Calculations on InTi₃S₆ in R3̄, rhombohedral with r²SCAN yield a ρλ along the worst axis of 285 ×10⁻¹⁶ Ω m².
With r²SCAN, we obtain for Ti₄SnGeN₂ in P6̄m2, hexagonal a ρλ along the worst axis of 29.8 ×10⁻¹⁶ Ω m².